SiOCH model surface of methylated a-SiO2 (2.8 Si-CH3/nm², 1.4 OH/nm²), reaction PH3 → PH2* + H* (with the H going to the surface's O, opening one of the surface's Si-O bonds), 1.45 nm² cell by r²SCAN+rVV10 (remark: this method missed its lab check on barriers; a lower path may exist; one patch of a glass that a learned potential made; the slab may have a lower form) → ΔE‡ (from the adsorbed state) 2.84 eV, transition-state energy relative to the separated reactants 2.43 eV